Calculated properties

| Compound | System | Theory | Remark | Transition-state energy relative to the initial state, excluding zero-point energy [eV] |
|---|---|---|---|---|
| F diffusion into the Rh(100) surface | 10.4 at./nm² of adsorbed F (6 per simulation cell), weakest-bound atom migrating from the shallower (≤ 2.15 Å) to the deeper (2.15–4.3 Å) subsurface region, most stable site in each, others as surface spectators | r2SCAN+rVV10 on rescaled rev-vdW-DF2 geometries | not checked against measurements; metastable, as a structure with another adatom moved lies lower; the saddle leads to a state with a displaced host atom; the saddle leads to a state with another adatom moved; not the effective barrier, as the route passes a lower minimum that would trap the atom | 2.71 |
| out-diffusion of F toward the Ru/Si-terminated RuSi(110) surface (CsCl type) | the most weakly bound atom of an adsorbed layer of 5.5 F atoms/nm² (4 per cell), with the others left on the surface, from its most stable site 2.15 to 4.3 Å deep to that on the surface | r2SCAN+rVV10 on rescaled rev-vdW-DF2 geometries | not checked against measurements; a host atom moved far off its site; metastable, as a structure with a displaced host atom lies lower; a lower route may have been missed; the saddle leads to a state with a displaced host atom; the saddle leads to a state with another adatom moved; not the effective barrier, as the route passes a lower minimum that would trap the atom | 0.31 |
| outward diffusion of P at the Si/Ti-terminated C54-TiSi₂(131) surface | a < b < c convention, 1.4 P nm⁻², emergence from the most stable subsurface site at depth ≤ 2.15 Å to the most stable surface site | BEEF-vdW on rescaled rev-vdW-DF2 geometries | not checked against measurements; a host atom moved far off its site; metastable, as a structure with a displaced host atom lies over 1 eV lower; the saddle leads to a state with a displaced host atom; not the effective barrier, as the route passes a lower minimum that would trap the atom | 0.23 |
| inward diffusion of N at the Cu(100) surface | the most weakly bound atom of an adsorbed layer of 5.1 N atoms/nm² (3 per cell), with the others left on the surface, from its most stable site up to 2.15 Å deep to that 2.15 to 4.3 Å deep | BEEF-vdW on rescaled rev-vdW-DF2 geometries | not checked against measurements; not the effective barrier, as the route passes a lower minimum that would trap the atom | 1.18 |
| migration of the B atom from a deeper site toward the Sc-terminated (010) surface of ScSi | axes c < a < b, 1.7 B atoms/nm², from its most stable site 2.15 to 4.3 Å deep to that up to 2.15 Å deep | RPBE on rescaled rev-vdW-DF2 geometries | not checked against measurements; run without spin, though it may be magnetic; the saddle leads to a state with a displaced host atom; not the effective barrier, as the route passes a lower minimum that would trap the atom | 1.05 |
| P in-diffusion at Si-terminated TaSi₂(101̄2) | 1.0 P atoms/nm², from the lowest-energy site within 2.15 Å below the surface to the lowest-energy site at a depth of 2.15–4.3 Å | r2SCAN+rVV10 on rescaled rev-vdW-DF2 geometries | not checked against measurements; a host atom moved far off its site; metastable, as a structure with a displaced host atom lies over 1 eV lower; a lower route may have been missed; the saddle leads to a state with a displaced host atom; not the effective barrier, as the route passes a lower minimum that would trap the atom | 1.33 |
| inward diffusive transport of O at the mixed Co–Si termination of CoSi₂(110) | O coverage 9.9 nm⁻² (8 per cell), least strongly bound atom, lowest-energy adsorption site → lowest-energy subsurface site (depth ≤ 2.15 Å), others stay on the surface | BEEF-vdW on rescaled rev-vdW-DF2 geometries | not checked against measurements; the saddle leads to a state with a displaced host atom; not the effective barrier, as the route passes a lower minimum that would trap the atom | 1.94 |
| outward diffusion of S at the N-terminated ε-TaN(10-11) surface | 1.2 S atoms/nm², from its most stable site 2.15 to 4.3 Å deep to that on the surface | BEEF-vdW on rescaled rev-vdW-DF2 geometries | not checked against measurements; the saddle leads to a state with a displaced host atom; not the effective barrier, as the route passes a lower minimum that would trap the atom | 0.63 |
| hydrogen diffusion from below toward the W(110) surface | least strongly bound atom of the H adlayer (15.8 nm⁻², 9 per cell), from its lowest-energy site within 2.15 Å below the surface to its lowest-energy adsorption site, other adatoms remaining on the surface | RPBE on rescaled rev-vdW-DF2 geometries | not checked against measurements; metastable, as a structure with another adatom moved lies lower; the saddle leads to a state with another adatom moved; not the effective barrier, as the route passes a lower minimum that would trap the atom | 0.08 |